Calculated properties

CsSnSe3 (P-1, triclinic); r²SCAN+rVV10; elastic constant (C24): 4.5 GPa; elastic constant (C25): -1.0 GPa; elastic constant (C26): -2.2 GPa; elastic constant (C34): -3.1 GPa; elastic constant (C35): 3.2 GPa; elastic constant (C36): 1.1 GPa